Simulation summary

r2SCAN+U predicts that TiV2O6 in Cm has an average Bader volume of Ti of 7.3 Å3, an average Bader volume of V of 7.0 Å3 and an average Bader volume of O of 12.8 Å3.
DFT-r2SCAN predicts that Cu3Ag5 in P4mm has a plasma frequency ω_p of 8.33 eV, a v_F,rms of 12.3 ×10⁵ m/s, a figure of merit ρ_0λ of 8.91 ×10⁻¹⁶ Ω m², a lowest free-carrier plasma energy of 8.08 eV, a largest principal value of ω_p of 8.45 eV and a ρλ along the most favorable axis of 8.43 ×10⁻¹⁶ Ω m².